a-InGaZnO$_{4}$, Zn atom (bonded to 4 O at 1.87 to 2.00 Å), melt-quench model no. 2, without defects; r2SCAN meta-GGA (remark: such values missed their lab check; a learned potential made the glass); quadrupole coupling C_Q of ⁶⁷Zn: -22.9 MHz; field-gradient asymmetry η: 0.18
Si(100)-(2×1), with one H on each dimer atom, reaction Si-H* + Ru(EtCp)(dmpd) → Si-Ru(EtCp)* + Hdmpd (Ru(EtCp)(dmpd) = (2,4-dimethylpentadienyl)(ethylcyclopentadienyl)ruthenium), 1.18 nm² cell, gas at 10 Pa; transition-state theory on optB88-vdW//r²SCAN+rVV10 (remark: r2SCAN+rVV10 missed its lab check on sticking probabilities; crowded by its periodic images); log10 of the net rate per site in s⁻¹, ignoring competing reactions (150 °C): -8.5; log10 of the net rate per site in s⁻¹, ignoring competing reactions (250 °C): -7.0; log10 of the net rate per site in s⁻¹, ignoring competing reactions (350 °C): -6.0; log10 of the net rate per site in s⁻¹, ignoring competing reactions (450 °C): -5.2
HF(ads) on NbSi$_{2}$(10$\bar{1}$2) with Si termination; rev-vdW-DF2; zero-point energy change on adsorption: 0.03 eV; net Bader charge on the adsorbate: -0.09 e; work function change on adsorption (one adsorbate per 1.53 nm²): 0.32 eV; highest harmonic wavenumber of the adsorbate: 3528 cm-1
Al2O3 on cation-terminated In0.5Ga0.5As(001), O atom (bonded to 3 Al at 1.78 to 1.83 Å; 2.5 Å from the defect's centre; 2.5 Å into the amorphous Al2O3 from the interface) at an O vacancy (charge 0; 3.3 Å into the amorphous Al2O3 from the interface) in a stack; r²SCAN ΔSCF on HSE06 geometries (remark: atoms' shifts narrowly missed their lab check; one small model of the interface; the alloy is an ordered stand-in); core-level O 1s binding-energy shift (relative to the mean line inside the amorphous Al2O3 without the defect): 0.22 eV
bare Ru(0001), surface Ru atom (bonded to 9 Ru, and to Si of the adsorbate; level with the adsorbate-free surface's top heavy atom; one of 2 alike) beside reacted SiH2 (split into SiH (on Ru) and H (on Ru)), coverage 0.99 per nm²; r²SCAN+rVV10 (remark: other products may be lower); shortest bond length Ru-Ru: 2.59 Å; longest bond length Ru-Ru: 2.85 Å; bond length Ru-Si (to the adsorbate): 2.36 Å
alpha-Al2O3 [R-3c], Ir on Al's site, net spin 3 μB at charge +3 and 2 μB at charge +2; r2SCAN meta-GGA (remark: one charge would lose its carrier to a band); mass-weighted displacement ΔQ between the charge states (+3/+2): 0.91 amu^½ Å; largest displacement of an atom between the charge states (+3/+2): 0.08 Å
Ge–Si bond oxidation by peracetic acid (PAA) in water for the Ge(OSiH$_{3}$)$_{2}$(SiH$_{3}$)-SiH$_{3}$ cluster model of SiGe beneath its native oxide, 3 additional explicit water molecules, 1 M etchant, single-step oxidation, alternative to the lowest pathway found; r²SCAN-D4/SMD//B3LYP-D4 (remark: this method missed its lab check; ωB97M-V's barriers for Ge and SiGe are far above those from measured etch rates); Gibbs energy barrier at 25 °C (largest rise from the reactants or any minimum reached first): 50.5 kJ/mol
reaction Hdmap* → dmap* + H* on Al-terminated θ-CuAl2(001), Hdmap: 1-dimethylamino-2-propanol, dmap: 1-dimethylamino-2-propoxide; harmonic transition-state theory on optB88-vdW//rev-vdW-DF2 (remark: the same calculation in rev-vdW-DF2 missed its lab check on barriers); log10 of the forward rate constant in s⁻¹ (200 °C): 12.1; log10 of the forward rate constant in s⁻¹ (300 °C): 12.2; log10 of the forward rate constant in s⁻¹ (400 °C): 12.4; log10 of the backward rate constant in s⁻¹ (300 °C, per site at unit coverages): -1.2; log10 of the reaction probability per collision from the gas (300 °C): 0.0